Simulation summary

formula, space group, system, theory, work function [eV]
Cr3C, Pnma, "(001) surface, 11.2 Å film", r²SCAN, 4.6
La4AuAg2Ga, R-3m, "(10-10) surface, 6.1 Å film", r²SCAN, 3.0